WRh [Pmma] | HSE06 | formation energy: -0.22 eV/atom